{"formula": "α-Al2O3", "sg": "R-3c", "case": "C on Al's site next to a vacancy of Al, charge +1, spin 3/2, about C1 symmetry, nucleus: Al with 6 O at 1.89 to 1.95 Å, part of the defect, 3.71 Å from the atom with the most spin", "xc": "hybrid DFT (HSE06)", "remark": "a state with opposed spins is lower; the ground state is unsure", "²⁷Al quadrupolar coupling constant [MHz]": 3.71, "η_Q": 0.16, "integrated spin magnetization in the atom's Voronoi volume [electrons]": 0.000}
{"formula": "amorphous indium gallium zinc oxide with an atomic ratio of In:Ga:Zn = 1:1:2", "case": "O atom (of a hydroxyl; neighbours Ga at 2.07 Å (which has 5 O), In at 2.21 Å (6 O), In at 2.46 Å (5 O); H at 0.986 Å; 0.99 Å from the defect) at interstitial H (charge -1; as a hydroxyl; nearest metals Ga at 2.5 Å, In at 2.7 Å, Ga at 2.8 Å, In at 3.0 Å and Zn at 3.1 Å)", "xc": "DFT (r2SCAN)", "remark": "such values missed their lab check; a learned potential made the glass; the structure isn't a minimum in HSE06; metals trap two of the electrons, and in HSE06 such forms are almost never as stable as charge +1; includes a lasting rearrangement of the glass", "¹⁷O quadrupolar coupling constant C_Q [MHz]": -4.94, "asymmetry parameter η of the electric field gradient tensor": 0.48}
{"formula": "monoclinic gallium(III) oxide", "case": "Mg-H pair (Mg_Ga–Hᵢ), charge +1, spin 1/2, on the Ga site with 6 O at a mean 2.00 Å, about C1 symmetry, nucleus: Mg with 6 O at 1.97 to 2.18 Å, part of the defect, 2.13 Å from the atom with the most spin", "xc": "DD-PBE0 on HSE06 geometries", "e²qQ/h for ²⁵Mg [MHz]": -10.1, "integrated spin magnetization in the atom's Voronoi volume [electrons]": -0.004}
{"formula": "gas-phase dissociative electron attachment e⁻ + AlH(OtBu) → AlH⁻ + OtBu", "xc": "PBE0-D3(BJ)//ωB97X-D3(BJ)", "remark": "not checked against measurements", "thermodynamic threshold (T = 0 K) [eV]": 3.16}
{"formula": "gas-phase dissociation SnMeCl → SnCl + CH3", "xc": "PBE0-D3(BJ)//ωB97X-D3(BJ)", "remark": "not checked against measurements", "BDE at 0 K [eV]": 2.32}
{"formula": "reaction Sc(Me-amd)* → Sc(CH3NC(CH3)NCH2)* + H* on Sc/Si-terminated ScSi(010) (axes c < a < b)", "case": "Me-amd: N,N'-dimethylacetamidinate", "xc": "harmonic transition-state theory on RPBE//rev-vdW-DF2", "remark": "the program warned about an electronic state; the barrier may be too low, as DFT didn't follow the whole path", "log10 k_f(200 °C) in s⁻¹": 2.6, "log10 k_f(300 °C) in s⁻¹": 4.4, "log10 k_f(400 °C) in s⁻¹": 5.6}
{"formula": "Sb-doped, O-deficient tetragonal HfO₂ (P42/nmc) with Sb on 18.8% of cation sites and compensating vacancies on 4.69% of O sites", "case": "stress-free, one quasi-random Hf26Sb6O61 cell", "xc": "hybrid DFT (HSE06)", "remark": "not checked against measurements; the tetragonal cell is distorted, and is tetragonal only on average", "min(a_pc, b_pc, c_pc) [Å]": 5.131, "b_pc (a_pc ≤ b_pc ≤ c_pc) [Å]": 5.135, "longest edge of the pseudocubic cell [Å]": 5.227}
{"formula": "aqueous ligand exchange [MnCl(H₂O)₅]²⁺ + Cl⁻ → [MnCl₂(H₂O)₄]⁺ + H₂O", "xc": "ωB97M-V/SMD//B3LYP-D4 with no outer waters", "remark": "this method missed its lab check; the method's mean absolute error on like measurements is 8.1 log units", "log stability constant (log₁₀ K) at 25 °C": 12.4, "standard molar Gibbs energy of reaction at 25 °C [kJ/mol]": -70.8}
{"formula": "clean W(110)", "case": "surface W atom (bonded to 10 W, and to O of the adsorbate; level with the adsorbate-free surface's top heavy atom; one of 2 alike) beside reacted N2O (split into N2 (on W) and O (on W)), coverage 0.88 per nm²", "xc": "r²SCAN ΔSCF on r²SCAN+rVV10 geometries", "remark": "its lab check passed, but had no case like this; other products may be lower", "E_B(W 4f7/2) (E_F = 0, calibrated to one experimental line) [eV]": 31.30, "W 4f7/2 CLS relative to the substrate component [eV]": -0.09, "W 4f7/2 initial-state shift vs. the substrate line [eV]": 0.03, "W 4f7/2 final-state shift vs. the substrate line [eV]": -0.12}
{"formula": "near-interface O vacancy in HfO₂/Si(001)", "case": "2.7 Å into the amorphous HfO2 from interface 1, the upper (001) face of Si against HfO2, at a site bonded to 3 Hf, Fermi level at the VBM of Si, against O2 molecules", "xc": "HISS", "remark": "one site in one model; a nearby site is lower; a lower state of another sort isn't counted; not converged with the cell's size; a lower structure may be missing; not checked against measurements", "formation energy of the defect with charge q = +2 [eV]": 3.33}
{"formula": "gaseous Si(OMe)3(OtBu)", "case": "name: (tert-butoxy)trimethoxysilane", "xc": "ωB97M-V without VV10//ωB97X-D3(BJ)", "remark": "not checked against measurements", "mean static electronic polarisability [Å³]": 18.5}
{"formula": "first intermediate in the aqueous cleavage of the Si-Ge bond of SiH2(GeH3)-GeH3 (a cluster model of SiGe) by OH⁻ with N(CH3)4⁺", "case": "3 further explicit waters, etchant at 1 mol/L, its parts already together, associative path; at this point: adduct", "xc": "ωB97M-V/SMD//B3LYP-D4", "WBI of the Si–Ge bond to the leaving group": 0.51, "IAO atomic charge at the Si centre [e]": 0.69, "leaving Ge atom charge (IAO) [e]": -0.17, "WBI(Si–O, new bond)": 0.49}
{"formula": "V₃CAs", "sg": "Cmcm, #63", "case": "r2SCAN structure, axes a < c < b", "xc": "r²SCAN with spin–orbit coupling", "ballistic conductance per unit area across the (111) plane [×10¹⁵ S/m²]": 0.642}
{"formula": "PtGe", "sg": "Pnma", "case": "slip by [100] on (010), between atomic planes 1.86 Å apart, axes b < a < c", "xc": "RPBE on r²SCAN geometries", "remark": "not checked against measurements", "γ_us (normal relaxation only) [mJ/m²]": 1361}
{"formula": "clean Pt(111)", "case": "reaction [C5H7O2]* + Ru(tmm)(CO)3 → [C5H7O2]Ru(tmm)(CO)2* + CO (Ru(tmm)(CO)3 = tricarbonyl(trimethylenemethane)ruthenium) at a full inhibitor layer of acetylacetone (enol) (bound by Hacac → C5H7O2* + ½ H2; 2.4 per nm²), 1.67 nm² cell", "xc": "optB88-vdW//r²SCAN+rVV10", "remark": "not checked against measurements", "energy of the adsorbed products relative to the separated reactants [eV]": 0.57, "reaction energy from the separated reactants to the separated products [eV]": 0.81}
{"formula": "clean Mo(110)", "case": "reaction MoCl5 → MoCl4* + Cl* at a full inhibitor layer of diethyl sulfide (bound by Et2S → C2H5S* + C2H5*; 2.6 per nm²), less one molecule per cell,, 1.54 nm² cell, gas at 10 Pa", "xc": "transition-state theory on r²SCAN+rVV10", "remark": "not checked against measurements; an unconfirmed saddle; the inhibitors move aside, over an unknown barrier; the product can fall back, so it assumes a further step that takes 1 s; the reference layer relaxed to a lower form; with estimated vibrations", "base-10 logarithm of the per-site net rate in s⁻¹ at 250 °C, assuming no competing reactions": 0.2, "base-10 logarithm of the per-site net rate in s⁻¹ at 400 °C, assuming no competing reactions": 0.2, "base-10 logarithm of the per-site net rate in s⁻¹ at 550 °C, assuming no competing reactions": 0.1}
{"formula": "aqueous-phase H₃PO₄ attack that cleaves the Hf–O bond of the Hf-silicate model cluster Hf(OH)₃-OSi(OH)₃", "case": "3 further explicit waters, etchant at 1 mol/L, a path on which the metal first binds the new group", "xc": "B3LYP-D4/C-PCM", "remark": "this method missed its lab check; the metal has fewer neighbors than in many solids, so may react far more easily than its film; the metal may hold too few waters; ωB97M-V's barriers on metals are below measured ones; forms with a further bridge, which can be much lower, were left out", "increase in Gibbs energy at 25 °C across the pair of points setting the barrier in ωB97M-V [kJ/mol]": 45.6}
{"formula": "clean Ge(001)-2×1, strained by −3.0% in its plane", "case": "neutral B atom on Ge's site, 1.20 nm² cell", "xc": "rev-vdW-DF2//r²SCAN+rVV10", "remark": "r2SCAN+rVV10 missed its lab check", "energy change on moving the atom from the ninth to the sixth layer [eV]": -0.01}
{"formula": "B2 PdBe", "case": "r2SCAN structure", "xc": "PBEsol + Boltzmann transport with a constant mean free path", "remark": "not checked against measurements; the lattice has imaginary phonons at 295 K in one or more functionals", "transverse orbital magnetoresistance Δρ/ρ at Bλ = 100 T nm (averaged over three axes) [%]": 0.73, "transverse orbital magnetoresistance Δρ/ρ at Bλ = 1000 T nm (averaged over three axes) [%]": 22, "orbital LMR at B × MFP = 100 T nm (mean of three axes) [%]": 0.078, "orbital LMR at B × MFP = 1000 T nm (mean of three axes) [%]": 2.2}
{"formula": "gaseous TeCl(NH2)", "case": "name: amidochlorotellurium", "xc": "ωB97M-V//ωB97X-D3(BJ)", "positive-ion energy change on relaxing from the neutral's geometry [eV]": -0.21, "energy change of the anion on relaxation from the neutral geometry [eV]": -1.30}
{"formula": "(0001) face of beta-Si₃N₄ carrying 6.0 NH₂ and 6.0 NH groups per square nanometer", "case": "etch step (*N)2(*NH)SiCl + HF(g) + H2O(g) → (*N)2(*NH)SiF + HCl(g) + H2O(g) (HF replacing Cl, with H2O as the proton's relay), 1.50 nm² cell", "xc": "HSE06-D3(BJ)//r²SCAN+rVV10 with a ωB97M-V cluster correction", "remark": "not checked against measurements", "energy change on co-adsorbing the two unreacted molecules (negative means bound) [eV]": -1.05, "reaction energy from separated reactants to separated products [eV]": -0.47, "reaction energy ΔE_r (free reactants to adsorbed products, desorption excluded) [eV]": -1.19, "energy to remove the two co-adsorbed product molecules to the gas phase [eV]": 0.72}
{"formula": "gas-phase dissociation Mo(MeCp)(CO)2 → Mo(CO)2 + MeCp", "xc": "PBE0-D3(BJ)//ωB97X-D3(BJ)", "remark": "not checked against measurements; a ground state's spin is unsure", "BDE at 0 K [eV]": 4.28}
{"formula": "gas-phase reaction SnH3(iBu) → SnH4 + Me2C=CH2", "xc": "r²SCAN-D4//PBE0-D3(BJ)", "remark": "not checked against measurements", "reaction enthalpy at 298 K [kJ/mol]": 83.8}
{"formula": "gaseous RuClBr2⁺", "case": "triplet, cation of: dibromochlororuthenium", "xc": "PBE0-D3(BJ)//ωB97X-D3(BJ)", "remark": "the singlet is spin-contaminated, so the true gap is probably about twice this; a ground state's spin is unsure", "S–T gap E_singlet − E_triplet (without ZPVE) [eV]": 0.36}
{"formula": "a-TiO₂ slab with 4.1 surface OH per nm²", "case": "reaction [C5H5N]H* + HfCl4 → [C5H5N]HfCl3* + HCl at a full inhibitor layer of pyridine (bound by pyridine + H* → C5H6N*; 1.4 per nm²), 1.46 nm² cell", "xc": "r²SCAN+rVV10", "remark": "an unconfirmed saddle; one patch of a glass that a learned potential made; the reference layer relaxed to a lower form", "Bader charge of the reacting H atom at the transition state [e]": 0.42, "Bader charge of the reacting N atom at the transition state [e]": -1.37, "Bader charge of the reacting Hf atom at the transition state [e]": 2.51, "Bader charge of the reacting Cl atom at the transition state [e]": -0.47}
{"formula": "a-InGaZnO₄ cooled at a rate of 270 × 10¹² K/s", "case": "O vacancy (charge +1; the missing O was bonded to 1 In, 1 Ga and 2 Zn; nearest metals Ga at 1.7 Å, In at 2.4 Å, Zn at 2.4 Å, Zn at 2.9 Å and Zn at 3.4 Å)", "xc": "hybrid DFT (HSE06)", "remark": "not checked against measurements; a learned potential made the glass; the structure isn't a minimum in HSE06", "E(q) − [E(q+1) + E(q−1)]/2 (positive means charge state q is never stable) [eV]": 1.30}
{"formula": "CFO adsorbed on the Rh (111) facet", "xc": "r²SCAN+rVV10//rev-vdW-DF2", "remark": "the same calculation in rev-vdW-DF2 missed its lab check; the slab's lower magnetic state isn't used", "formation energy with H₂O(g), CH₄(g), HF(g) and H₂(g) as reference species [eV]": 1.60}
{"formula": "free pair of neutral aluminum and platinum atoms", "case": "lowest electronic state found", "xc": "scalar-relativistic r²SCAN", "ε_HOMO(R = 2 Å) [eV]": -5.09}
{"formula": "the gas-phase dissociation TiCl2(OMe)2⁺ → TiCl(OMe)2⁺ + Cl", "xc": "ωB97M-V//ωB97X-D3(BJ)", "remark": "not checked against measurements", "ΔE_diss(0 K) [eV]": 1.51}
{"formula": "amorphous indium gallium zinc oxide with an atomic ratio of In:Ga:Zn = 1:3:2", "case": "O atom (bonded to 1 In, 2 Ga and 1 Zn; 2.83 Å from the defect) at an O vacancy holding one H (charge +1; as H on metal; the missing O was bonded to 3 Ga and 1 Zn; nearest metals Ga at 1.8 Å, Ga at 2.2 Å, Ga at 2.3 Å, Zn at 2.3 Å and Ga at 2.9 Å)", "xc": "DFT (r2SCAN)", "remark": "such values missed their lab check; a learned potential made the glass", "¹⁷O quadrupolar coupling constant C_Q [MHz]": -2.10, "asymmetry parameter η of the electric field gradient tensor": 0.58}
{"formula": "clean RuAl(110) slab", "case": "surface Al atom (bonded to 6 Ru and 4 Al, and to O of the adsorbate; level with the adsorbate-free surface's top heavy atom) beside intact adsorbed acetylacetone (enol), coverage 1.00 per nm²", "xc": "PBEsol ΔSCF on r²SCAN+rVV10 geometries", "remark": "its lab check passed, but had no case like this", "Al 2p3/2 CLS relative to the substrate component [eV]": 0.61}
{"formula": "4-atom Ni nucleus on an Ag(111) substrate", "case": "unreacted with the surface", "xc": "RPBE", "remark": "the same calculation in r2SCAN+rVV10 missed its lab check", "energy of the heaped or upright form less the flat-lying form [eV]": -0.15}